Simulation summary

amorphous In-Ga-Zn oxide (In:Ga:Zn = 2:1:3), In atom (bonded to 6 O at 2.16 to 2.43 Å), defect-free, quenched sample 4
functional: HSE06 on r2SCAN geometries
remark: such values missed their lab check, which had only other elements; a learned potential made the glass
indium-115 quadrupolar coupling C_Q: 222 MHz

amorphous 2:3:1 indium-gallium-zinc oxide, In atom (bonded to 6 O; 2.66 Å from the defect) at interstitial H (charge -1; as a hydroxyl; nearest metals Ga at 2.5 Å, In at 2.7 Å, Ga at 2.9 Å, In at 2.9 Å and Ga at 3.1 Å)
functional: LAK on r2SCAN geometries
remark: such values missed their lab check, which had only other elements; a learned potential made the glass; metals trap two of the electrons, and in HSE06 such forms are almost never as stable as charge +1
indium-115 quadrupolar coupling C_Q: -184 MHz

amorphous 3:1:1 indium-gallium-zinc oxide, In atom (bonded to 5 O; 3.33 Å from the defect) at an O vacancy holding two H (charge 0; as two H on metals; the missing O was bonded to 2 In and 1 Ga; nearest metals In at 1.8 Å, Ga at 2.0 Å, In at 2.9 Å, Zn at 3.1 Å and In at 3.3 Å)
functional: HSE06 on r2SCAN geometries
remark: such values missed their lab check, which had only other elements; a learned potential made the glass; includes a lasting rearrangement of the glass
indium-115 quadrupolar coupling C_Q: -130 MHz

amorphous In-Zn-O with In:Zn = 1:2, In atom (bonded to 6 O at 2.08 to 2.31 Å), defect-free quenched configuration #6
functional: DFT (r2SCAN)
remark: such values missed their lab check, which had only other elements; a learned potential made the glass
indium-115 quadrupolar coupling C_Q: -200 MHz
electric field gradient asymmetry parameter: 0.86

amorphous 10:1:1 indium-gallium-zinc oxide, In atom (bonded to 6 O; to 5 O without the defect; 2.84 Å from the defect) at two interstitial H from a split H2 (charge 0; as one H on metal and a hydroxyl; the metals nearest to either H are In at 1.9 Å, In at 2.0 Å, In at 2.5 Å, In at 2.6 Å and In at 2.7 Å)
functional: HSE06 on r2SCAN geometries
remark: such values missed their lab check, which had only other elements; a learned potential made the glass
indium-115 quadrupolar coupling C_Q: 320 MHz

amorphous In-Zn-O with In:Zn = 5:1, In atom (with a share of the trapped electrons; neighbours O at 2.10, 2.13, 2.17 and 2.22 Å; nearest metal Zn at 2.98 Å; 1.97 Å from the defect) at an O vacancy (charge 0; the missing O was bonded to 3 In and 1 Zn; nearest metals In at 2.0 Å, In at 2.2 Å, In at 2.5 Å, Zn at 3.3 Å and In at 3.5 Å)
functional: HSE06 on r2SCAN geometries
remark: such values missed their lab check, which had only other elements; a learned potential made the glass; it may ionize in a larger cell
indium-115 quadrupolar coupling C_Q: 198 MHz
electric field gradient asymmetry parameter: 0.13

amorphous In-Zn-O with In:Zn = 2:1, In atom (bonded to 5 O; 3.51 Å from the defect) at an O vacancy holding two H (charge 0; as two H on metals; the missing O was bonded to 1 In and 2 Zn; nearest metals Zn at 2.0 Å, In at 2.1 Å, Zn at 2.3 Å, In at 3.4 Å and In at 3.4 Å)
functional: HSE06 on r2SCAN geometries
remark: such values missed their lab check, which had only other elements; a learned potential made the glass
indium-115 quadrupolar coupling C_Q: -249 MHz

amorphous In-Ga-Zn oxide (In:Ga:Zn = 2:1:2), In atom (bonded to 5 O; 3.56 Å from the defect) at an O vacancy holding one H (charge -1; as H on metal; the missing O was bonded to 1 Ga and 3 Zn; nearest metals Zn at 1.7 Å, Ga at 2.1 Å, Zn at 2.5 Å, Zn at 2.8 Å and In at 2.8 Å)
functional: DFT (r2SCAN)
remark: such values missed their lab check, which had only other elements; a learned potential made the glass; it may ionize in a larger cell; metals trap two of the electrons, and in HSE06 such forms are almost never as stable as charge +1; the sign means little, as η is near 1
indium-115 quadrupolar coupling C_Q: -94 MHz
electric field gradient asymmetry parameter: 0.94

amorphous In-Ga oxide (In:Ga = 2:1), In atom (bonded to 6 O; 2.69 Å from the defect) at interstitial H (charge +1; as a hydroxyl; nearest metals Ga at 2.6 Å, In at 2.7 Å, In at 2.8 Å, In at 2.8 Å and Ga at 3.1 Å)
functional: LAK on r2SCAN geometries
remark: such values missed their lab check, which had only other elements; a learned potential made the glass; the sign means little, as η is near 1
indium-115 quadrupolar coupling C_Q: -158 MHz

amorphous In-Ga-O with In:Ga = 3:1, In atom (bonded to 6 O; 3.96 Å from the defect) at an O vacancy holding one H (charge +1; as H on metal; the missing O was bonded to 3 In and 1 Ga; nearest metals In at 2.1 Å, Ga at 2.2 Å, In at 2.2 Å, In at 2.5 Å and In at 3.4 Å)
functional: HSE06 on r2SCAN geometries
remark: such values missed their lab check, which had only other elements; a learned potential made the glass
indium-115 quadrupolar coupling C_Q: -260 MHz

amorphous 1:1:2 indium-gallium-zinc oxide, In atom (bonded to 5 O; 3.20 Å from the defect) at an O vacancy holding two H (charge 0; as two H on metals; the missing O was bonded to 1 Ga and 2 Zn; nearest metals Ga at 1.9 Å, Zn at 1.9 Å, Zn at 2.1 Å, Zn at 3.1 Å and Ga at 3.3 Å)
functional: DFT (r2SCAN)
remark: such values missed their lab check, which had only other elements; a learned potential made the glass
indium-115 quadrupolar coupling C_Q: 118 MHz
electric field gradient asymmetry parameter: 0.81

amorphous 4:2:3 indium-gallium-zinc oxide, In atom (bonded to 6 O; 3.83 Å from the defect) at an O vacancy with one H 3.4 Å away (charge -1; as H on metal; the missing O was bonded to 1 In, 1 Ga and 2 Zn; the metals nearest to the vacant site are In at 1.4 Å, In at 2.1 Å, In at 2.1 Å, Zn at 3.0 Å and Ga at 3.4 Å)
functional: DFT (r2SCAN)
remark: such values missed their lab check, which had only other elements; a learned potential made the glass; metals trap two of the electrons, and in HSE06 such forms are almost never as stable as charge +1
indium-115 quadrupolar coupling C_Q: -274 MHz
electric field gradient asymmetry parameter: 0.60

amorphous 1:1:4 indium-gallium-zinc oxide, In atom (with a share of the trapped electrons; neighbours O at 2.07, 2.11 and 2.19 Å; nearest metal In at 2.75 Å; 4.09 Å from the defect) at interstitial H (charge -1; as a hydroxyl; nearest metals Zn at 2.5 Å, In at 2.6 Å, Zn at 2.9 Å, In at 2.9 Å and Zn at 3.4 Å)
functional: LAK on r2SCAN geometries
remark: such values missed their lab check, which had only other elements; a learned potential made the glass; metals trap two of the electrons, and in HSE06 such forms are almost never as stable as charge +1; includes a lasting rearrangement of the glass
indium-115 quadrupolar coupling C_Q: 244 MHz
electric field gradient asymmetry parameter: 0.86

amorphous In-Ga-O with In:Ga = 1:1, In atom (bonded to 5 O; 3.62 Å from the defect) at interstitial H (charge +1; as a hydroxyl; nearest metals Ga at 2.5 Å, In at 2.6 Å, Ga at 2.6 Å, Ga at 2.7 Å and In at 2.8 Å)
functional: DFT (r2SCAN)
remark: such values missed their lab check, which had only other elements; a learned potential made the glass; includes a lasting rearrangement of the glass
indium-115 quadrupolar coupling C_Q: 174 MHz
electric field gradient asymmetry parameter: 0.59

amorphous 2:1:1 indium-gallium-zinc oxide, In atom (bonded to 6 O; 3.85 Å from the defect) (the higher in coupling of 2 such) at an O vacancy holding two H (charge 0; as two H on metals; the missing O was bonded to 3 In; nearest metals In at 1.9 Å, In at 2.1 Å, In at 2.3 Å, In at 3.1 Å and Ga at 3.4 Å)
functional: LAK on r2SCAN geometries
remark: such values missed their lab check, which had only other elements; a learned potential made the glass
indium-115 quadrupolar coupling C_Q: 251 MHz

In2O3 in the amorphous phase, In atom (neighbours O at 2.13, 2.18, 2.20, 2.25 and 2.29 Å; H at 1.89 Å; nearest metal In at 3.21 Å; 1.89 Å from the defect) at an O vacancy holding one H (charge +1; as H on metal; the missing O was bonded to 4 In; nearest metals In at 2.3 Å, In at 2.4 Å, In at 2.5 Å, In at 2.6 Å and In at 3.5 Å)
functional: HSE06 on r2SCAN geometries
remark: such values missed their lab check, which had only other elements; a learned potential made the glass
indium-115 quadrupolar coupling C_Q: 172 MHz
electric field gradient asymmetry parameter: 0.13

amorphous In-Ga-O with In:Ga = 1:2, In atom (neighbours O at 2.08, 2.08, 2.11, 2.12 and 2.24 Å; nearest metal Ga at 2.91 Å; 2.49 Å from the defect) at an O vacancy (charge +2; the missing O was bonded to 2 In and 1 Ga; nearest metals Ga at 2.2 Å, In at 2.5 Å, Ga at 2.5 Å, In at 2.9 Å and In at 3.5 Å)
functional: HSE06 on r2SCAN geometries
remark: such values missed their lab check, which had only other elements; a learned potential made the glass; the sign means little, as η is near 1
indium-115 quadrupolar coupling C_Q: -219 MHz
electric field gradient asymmetry parameter: 0.90

amorphous 3:1:2 indium-gallium-zinc oxide, In atom (bonded to 6 O; 3.91 Å from the defect) at an O vacancy (charge +2; the missing O was bonded to 2 In, 1 Ga and 1 Zn; nearest metals In at 2.0 Å, Ga at 2.1 Å, In at 2.6 Å, Zn at 2.8 Å and Zn at 3.2 Å)
functional: DFT (r2SCAN)
remark: such values missed their lab check, which had only other elements; a learned potential made the glass; includes a lasting rearrangement of the glass
indium-115 quadrupolar coupling C_Q: 119 MHz
electric field gradient asymmetry parameter: 0.61

amorphous In-Ga oxide (In:Ga = 1:5), In atom (with a share of the trapped electrons; neighbours O at 2.10, 2.14 and 2.34 Å; H at 2.43 Å; nearest metal Ga at 2.48 Å; 1.84 Å from the defect) at an O vacancy holding one H (charge -1; as H on metal; the missing O was bonded to 1 In and 2 Ga; nearest metals In at 1.8 Å, Ga at 2.0 Å, Ga at 2.2 Å, Ga at 3.3 Å and Ga at 3.5 Å)
functional: HSE06 on r2SCAN geometries
remark: such values missed their lab check, which had only other elements; a learned potential made the glass; metals trap two of the electrons, and in HSE06 such forms are almost never as stable as charge +1
indium-115 quadrupolar coupling C_Q: -483 MHz
electric field gradient asymmetry parameter: 0.60

amorphous In-Ga-Zn oxide (In:Ga:Zn = 3:2:1), In atom (bonded to 5 O; 3.66 Å from the defect) at interstitial H (charge -1; as a hydroxyl; nearest metals Ga at 2.6 Å, In at 2.7 Å, In at 2.8 Å, In at 3.0 Å and In at 3.4 Å)
functional: LAK on r2SCAN geometries
remark: such values missed their lab check, which had only other elements; a learned potential made the glass; it may ionize in a larger cell; metals trap two of the electrons, and in HSE06 such forms are almost never as stable as charge +1
indium-115 quadrupolar coupling C_Q: -293 MHz

amorphous 1:4:1 indium-gallium-zinc oxide, In atom (bonded to 5 O; to 6 O without the defect; 2.33 Å from the defect) at an O vacancy (charge 0; the missing O was bonded to 1 In, 2 Ga and 1 Zn; nearest metals Ga at 1.5 Å, Zn at 1.7 Å, Ga at 2.3 Å, In at 2.3 Å and Ga at 3.5 Å)
functional: HSE06 on r2SCAN geometries
remark: such values missed their lab check, which had only other elements; a learned potential made the glass
indium-115 quadrupolar coupling C_Q: 134 MHz

amorphous In-Zn-O with In:Zn = 1:1, In atom (bonded to 6 O at 2.10 to 2.32 Å), defect-free quenched configuration #5
functional: DFT (r2SCAN)
remark: such values missed their lab check, which had only other elements; a learned potential made the glass
indium-115 quadrupolar coupling C_Q: 167 MHz
electric field gradient asymmetry parameter: 0.62

amorphous 5:1:3 indium-gallium-zinc oxide, In atom (bonded to 4 O; to 5 O without the defect; 2.58 Å from the defect) at an O vacancy (charge +2; the missing O was bonded to 2 In and 2 Zn; nearest metals Zn at 2.4 Å, In at 2.6 Å, Zn at 2.6 Å, In at 2.7 Å and In at 3.3 Å)
functional: DFT (r2SCAN)
remark: such values missed their lab check, which had only other elements; a learned potential made the glass; includes a lasting rearrangement of the glass
indium-115 quadrupolar coupling C_Q: 212 MHz
electric field gradient asymmetry parameter: 0.41

amorphous In-Zn-O with In:Zn = 1:3, In atom (bonded to 6 O; 3.90 Å from the defect) at an O vacancy (charge +2; the missing O was bonded to 1 In and 4 Zn; nearest metals Zn at 2.0 Å, Zn at 2.1 Å, Zn at 2.3 Å, In at 2.4 Å and Zn at 3.0 Å)
functional: HSE06 on r2SCAN geometries
remark: such values missed their lab check, which had only other elements; a learned potential made the glass; includes a lasting rearrangement of the glass
indium-115 quadrupolar coupling C_Q: -146 MHz